DFT results

When the reaction CH3OH* → CH2OH* + H* on Ir(111) precovered with 7.8 Cl per nm² (1.03 nm² cell) is calculated with RPBE//rev-vdW-DF2 (remark: not checked against measurements; the layer rearranges into a higher form than its reference, and a lower one may exist; the search may have missed a lower arrangement of the layer), the reaction energy (each species adsorbed separately) is 0.75 eV. We ran HSE06-D3(BJ)//r²SCAN+rVV10 on the reaction O-SiMe(NMe2)2* + H2O → O-SiMe(NMe2)(OH)* + HNMe2 (co-reactant's ligand exchange; following O-H* + SiMe(NMe2)3 → O-SiMe(NMe2)2* + HNMe2; the grafted Si is bonded to one O of the surface) on SiO₂(101) (α-cristobalite, 4.9 single silanols/nm²) (cell area 1.63 nm²) (remark: not checked against measurements; the by-product is still bonded) and found that its reaction energy (from the separated reactants to the adsorbed products, before desorption) is 0.22 eV. When SiH₂Cl₂(ads) → SiHCl₂(ads) + H(ads) on C54 TiSi₂(111) (Si termination, C₆H₆ precoverage 1.7 nm⁻²) (supercell area of 1.82 nm²) is calculated with optB88-vdW//rev-vdW-DF2 (remark: not checked against measurements; it may split as it lands), the reaction energy (each species adsorbed separately) is -0.55 eV. We ran RPBE//rev-vdW-DF2 on cleavage of Si₃H₈* into SiH₃SiH₂SiH₂* and H* on NiSi(111) with Ni/Si termination and 1.9 preadsorbed Cp per nm² (supercell area of 1.54 nm²) (remark: not checked against measurements) and found that its reaction energy (each species adsorbed separately) is -1.27 eV. We ran r²SCAN+rVV10 on the reaction CoCp(CO)2 → Co(C5H5)(CO)* + CO* (dissociative adsorption) on bare Cu(110) (1.08 nm² cell) (remark: not checked against measurements) and found that its reaction energy (from the separated reactants to the product) is -2.21 eV and its reaction energy (from the separated reactants to the product, at the best site found) is -2.29 eV. We ran rev-vdW-DF2 on NO* + * → N* + O* on Pt(111), with * a surface site (remark: not checked against measurements) and found that its reaction energy (each species adsorbed separately) is -0.07 eV. When the ligand transfer F* + Hacac → acac* + HF, which hands acac to the added Ga atom (originally bonded to 6 F) on GaF₃(01-12) with an extra GaF₃ formula unit (2.01 nm² supercell) is calculated with RPBE//r²SCAN+rVV10 (remark: not checked against measurements; the product has a lower form), the reaction energy (from the separated reactants to the separated products) is -0.21 eV and the desorption energy of the gaseous product is -0.06 eV. We ran optB88-vdW//rev-vdW-DF2 on the reaction Al(CH3CH(CH2)CH3)2(Cp)* → Al(CH3CH(CH2)CH3)2* + (Cp)* on Al/Cu-terminated η2-CuAl(001) (axes b < c < a) (remark: this method puts whole depositions too far uphill; an adsorbate's ring lies on the surface, and has nearly left its metal) and found that its reaction energy (each species adsorbed separately) is -0.26 eV. We ran optB88-vdW//rev-vdW-DF2 on the decomposition of surface-bound CH₃OH to surface-bound CH₃O and H on Rh(211) with 2.8 coadsorbed CH₂CHCH₂ per nm² (supercell area of 1.07 nm²) (remark: not checked against measurements) and found that its reaction energy (each species adsorbed separately) is -0.23 eV. When the Ni(CH₂CHCH₂)* + H* → Ni* + CH₃CHCH₂* step on the Al-terminated (100) facet of NiAl is calculated with optB88-vdW//rev-vdW-DF2 (remark: this method puts whole depositions too far uphill), the reaction energy (each species adsorbed separately) is 0.16 eV. When the reaction Si-O + NH3 → Si-NH2 + H-O of one molecule with one Si-O bond in a-HfSiO₄ (averaged over 3 representative bonds) is calculated with r²SCAN+rVV10 (remark: this method missed its lab check on reaction energies; a learned potential made the glass; the search is unsure in glasses with a metal; at some sites the attacked bond doesn't fully break; at some sites the search may have missed a lower form), the reaction energy (from the free gas and the empty glass, negative if favourable) is 0.14 eV. When the splitting of surface-bound SiCl₂N(C(CH₃)(NCH₃))(CH₃) into surface-bound SiClN(C(CH₃)(NCH₃))(CH₃) and one chlorine adatom on the CoSi₂(110) face terminated by both cobalt and silicon is calculated with rev-vdW-DF2 (remark: not checked against measurements), the reaction energy (each species adsorbed separately) is 0.06 eV. We ran r²SCAN+rVV10//rev-vdW-DF2 on the reaction SiH2Cl2* → SiHCl2* + H* on Ni-terminated δ-Ni2Si(100) (axes b < a < c) precovered with 13.4 Si per nm² (1.05 nm² cell) (remark: not checked against measurements; the surface itself rearranges) and found that its reaction energy (each species adsorbed separately) is -1.85 eV. When the ligand transfer Cl* + Hacac → acac* + HCl, which hands acac to a top Zn atom (originally bonded to 4 Cl) on (100)-oriented δ-ZnCl₂ surface (1.82 nm² supercell) is calculated with r²SCAN+rVV10 (remark: not checked against measurements; the product has a lower form), the reaction energy (from the separated reactants to the separated products) is 0.81 eV and the desorption energy of the gaseous product is 0.38 eV. When the reaction SiBr2Cl* → SiBrCl* + Br* on Si-terminated HfSi(210) (axes b < c < a) is calculated with optB88-vdW//rev-vdW-DF2 (remark: not checked against measurements), the reaction energy (each species adsorbed separately) is -0.33 eV. When the reaction AlBr* + H* → Al* + HBr* on Al-terminated D023-ZrAl3(110) is calculated with r²SCAN+rVV10//rev-vdW-DF2 (remark: this method puts whole depositions too far uphill), the reaction energy (each species adsorbed separately) is 1.73 eV.